DFT results

Formula  System  Theory  Wiberg bond index of the Si–N bond to the leaving group  Partial charge on the central Si from IAO population analysis [e]  Intrinsic atomic orbital (IAO) charge of the departing nitrogen [e]
sixth transition state in the aqueous cleavage of the Si-N bond of Si(NH2)3-NHSiH3 (a cluster model of silicon nitride) by H3PO4 with H3O⁺  3 further explicit waters, etchant at 1 mol/L, its parts already together, associative path; at this point: Si-N breaks  ωB97M-V/SMD//B3LYP-D4  0.07  1.82  -1.02